Calculated properties

According to VASP (PBEsol with hybrid band edges), 4H-SiC, doped with 10^20.5 cm⁻³ Al and 10^17.2 cm⁻³ Sn, grown at 2200 °C with anion share 1 and 10^−1 bar of hydrogen (remark: hydrogen from H2 or its compound with the anion, whichever gives it the lower chemical potential; in holes, at the solubility limit) has a common logarithm of the doping limit per cubic centimetre of 18.02.